At the DD-r2SCANH with spin-orbit coupling level, RbAuSe in Cmcm, no. 63 shows a DD-r²SCANH direct–fundamental gap difference E_g,dir − E_g of 0.33 eV.
At the r2SCAN level, ThIr2B2 in Fddd shows a cell volume per atom of 15.1 Å³/atom.